Computed values

amorphous In-Zn oxide (In:Zn = 1:2), O atom (bonded to 1 In and 3 Zn; 3.98 Å from the defect) at interstitial H (charge +1; as a hydroxyl; nearest metals Zn at 2.3 Å, Zn at 2.4 Å, Zn at 2.5 Å, In at 2.6 Å and Zn at 2.7 Å); r2SCAN meta-GGA (remark: such values missed their lab check; a learned potential made the glass; includes a lasting rearrangement of the glass); quadrupole coupling C_Q of ¹⁷O -1.59 MHz; field-gradient asymmetry η 0.53
elementary step ZrHF₃* → ZrF₃* + H* on D0₂₃-type ZrAl₃(110) with Al termination; r2SCAN+rVV10//rev-vdW-DF2 (remark: this method puts whole depositions too far uphill); reaction energy (each species adsorbed separately) 0.57 eV
bare anatase TiO2(101), ordered monolayer of the carboxylic acid C12H24O3 (R-COOH → RCOO* + H*, R = 11-hydroxyundecyl, H* on a surface anion); BEEF-vdW on rev-vdW-DF2 geometries (remark: not checked against measurements; a small difference, which magnifies errors); reaction energy per added molecule (on going from 2.58 to 3.45 per nm², negative if favourable) -1.9 eV; reaction energy per added molecule (on going from 3.45 to 5.17 per nm², negative if favourable) -1.0 eV
amorphous multicomponent oxide with In, Ga and Zn cations in a mole ratio of 2:1:3, O atom (bonded to 2 In and 2 Zn; 3.64 Å from the defect) at interstitial H (charge +1; as a hydroxyl; nearest metals Ga at 2.5 Å, In at 2.5 Å, Ga at 2.8 Å, Zn at 2.9 Å and In at 2.9 Å); LAK on r2SCAN geometries (remark: such values missed their lab check; a learned potential made the glass); quadrupole coupling C_Q of ¹⁷O 3.00 MHz
Al2O3 on As-terminated In0.5Ga0.5As(001), As atom (bonded to 1 Al at 2.47 Å, 1 Ga at 2.53 Å, 1 As at 2.54 Å and 1 In at 2.73 Å; 2.5 Å from the defect's centre; 1.3 Å into the In0.5Ga0.5As from the interface) at an As dangling bond (backed by one Al, one Ga and one In) (charge +1; 1.1 Å into the In0.5Ga0.5As from the interface) in a stack; HSE06 hybrid DFT (remark: one small model of the interface; the alloy is an ordered stand-in); intrinsic-atomic-orbital (IAO) charge of As (ground state) -0.13 e
bare Ag(111), ordered monolayer of C6H6O (R-OH → RO* + ½ H2, R = phenyl), 3.47 molecules per nm², 1 per cell; r2SCAN+rVV10 on rev-vdW-DF2 geometries (remark: not checked against measurements); reaction energy per molecule (from the uncoated surface and the gas, negative if favourable) -0.36 eV; work function of the uncoated surface 4.56 eV
α-quartz GeO2 in P3121, Rh on Ge's site, with the pure elements as reservoirs; rev-vdW-DF2 with HSE06 band edges (remark: not checked against measurements); formation energy with Fermi level in mid gap 5.45 eV; most stable charge with Fermi level in mid gap 0.00 e
a shorted capacitor of wurtzite Al0.67Sc0.33N (0001) between Nb(111) electrodes, 8 cation planes thick, ordered alloy with zigzag chains of the rarer cation, bcc Nb strained to fit the film, abrupt single-domain model; RPBE on r2SCAN+rVV10 geometries (remark: the same calculation in r2SCAN+rVV10 missed its lab check; the electrode is strained by up to 5.3%; includes any change in the interface's bonding); change in the electron barrier on polarization switching (pointing away from the electrode minus toward it) 0.22 eV